Cu atom inserted into amorphous Hf₂Si₂O₅N₂, defect charge -1, EF at mid-gap, mean over cells (lowest-energy site in each) / r2SCAN+rVV10 on r2SCAN geometries (remark: not checked against measurements; a learned potential made the glass) / solution energy relative to bulk Cu: 2.22 eV / formation energy with μ_Cu set to the energy of an isolated Cu atom: -1.91 eV
cubic Ir (Fm3̄m), bound vacancy–bromine pair, Br neighboring 12 Ir, incl. vacancy formation, μ_Br from Br₂(g) / r2SCAN+rVV10 on rescaled r2SCAN geometries (remark: not checked against measurements) / E_sol (no ZPE): 4.69 eV / zero-point-corrected dissolution energy (zero-point term from r²SCAN): 4.70 eV
WN (Pm-3m), Co on W's site / optB86b-vdW on r2SCAN geometries (remark: not checked against measurements) / defect formation energy of dissolved Co, chemical potentials fixed by bulk Co and bulk W: 2.14 eV
hexagonal VN (P6̄m2), Alᵢ center / r2SCAN meta-GGA (remark: not checked against measurements; a structure wasn't relaxed in its final electronic state) / solution energy of Al relative to bulk Al: 8.49 eV
hexagonal TaN (P6̄m2), Co_N center, chemical-potential range limited by precipitation of the pure elements or by vacancies forming spontaneously, without other compounds as competing phases / RPBE on r2SCAN geometries (remark: not checked against measurements) / dissolution energy of Co from bulk Co (Ta-rich): 5.32 eV / dissolution energy of Co from bulk Co (N-rich): 7.21 eV
B atom inserted into amorphous W₂N, seeded in the largest open-volume sites and relaxed, site-averaged / r2SCAN meta-GGA (remark: not checked against measurements; a learned potential made the glass; the glass settled further at some sites) / solution energy relative to bulk B: 0.20 eV
Ru atom inserted into amorphous LaAlO₃, defect charge +3, EF at mid-gap, mean over cells (lowest-energy site in each) / r2SCAN meta-GGA (remark: not checked against measurements; a learned potential made the glass) / solution energy relative to bulk Ru: 3.24 eV / formation energy with μ_Ru set to the energy of an isolated Ru atom: -3.03 eV
orthorhombic TiSi₂ (Fddd), Zn_Si center / optB86b-vdW on r2SCAN geometries (remark: not checked against measurements) / defect formation energy of dissolved Zn, chemical potentials fixed by bulk Zn and bulk Si: 1.08 eV
trigonal W₂C (P3̄1m), Co_C center, lowest of the nonequivalent sites, elemental-reference or zero-vacancy-energy bounds for the rich limits, equilibrium with other compounds disregarded / PBEsol on r2SCAN geometries (remark: not checked against measurements) / dissolution energy of Co from bulk Co (W-rich): 3.28 eV / dissolution energy of Co from bulk Co (C-rich): 3.49 eV
amorphous Si₄O₅N₂ network, one H2O molecule, at the minimum-energy site of one simulation cell, centre 2.36 Å from the closest atom of the guest-free glass, closest contact H···O = 1.34 Å / r2SCAN+rVV10 (remark: not checked against measurements; a learned potential made the glass; bonds of the glass change; for the intact gas, which may also react with the glass) / energy of solution from the gas phase (negative if energetically favourable): -1.16 eV / solution-energy zero-point correction ΔE_ZPE: 0.10 eV
cubic TaC (Fm3̄m), F bound to the Ta vacancy, F next to 5 Ta and 7 C, host C displaced off the lattice sites, including the vacancy's formation, F taken from F2 gas, removed Ta referred to the pure element / r2SCAN meta-GGA (remark: not checked against measurements) / E_sol (no ZPE): 3.09 eV / ZPE-corrected solution energy: 3.10 eV
amorphous HfO2, one H2O molecule, at one cell's lowest site, centred 2.21 Å from the nearest atom of the undisturbed glass, closest contact H to O 1.47 Å / rev-vdW-DF2 on r2SCAN+rVV10 geometries (remark: not checked against measurements; a learned potential made the glass; bonds of the glass change; for the intact gas, which may also react with the glass) / energy of solution from the gas phase (negative if energetically favourable): -0.34 eV
Cu atom inserted into amorphous GeS₂, defect charge -1, EF at mid-gap, mean over cells (lowest-energy site in each) / DD-PBE0 on r2SCAN geometries (remark: not checked against measurements; a learned potential made the glass; the guest binds to a flaw of the glass in some cells) / formation energy with μ_Cu set to the energy of an isolated Cu atom: -3.53 eV
phosphosilicate glass with one P to eight Si (modelled as Si32P4O74), one CO molecule, at one cell's lowest site, centred 2.93 Å from the nearest atom of the undisturbed glass, closest contact C to O 2.82 Å / PBE0-D3(BJ) on r2SCAN+rVV10 geometries (remark: not checked against measurements; the glass is a bond-switching model) / energy of solution from the gas phase (negative if energetically favourable): -0.25 eV
Ru atom inserted into amorphous Zr₂Al₂O₇, defect charge +3, EF at mid-gap, mean over cells (lowest-energy site in each) / HSE06 on r2SCAN geometries (remark: not checked against measurements; a learned potential made the glass) / formation energy with μ_Ru set to the energy of an isolated Ru atom: -3.36 eV
amorphous Al₂O₃ network, one H2O molecule, at the minimum-energy site of one simulation cell, centre 2.35 Å from the closest atom of the guest-free glass, closest contact H···O = 1.59 Å / r2SCAN+rVV10 (remark: not checked against measurements; a learned potential made the glass; bonds of the glass change; for the intact gas, which may also react with the glass) / energy of solution from the gas phase (negative if energetically favourable): -0.87 eV / solution-energy zero-point correction ΔE_ZPE: 0.12 eV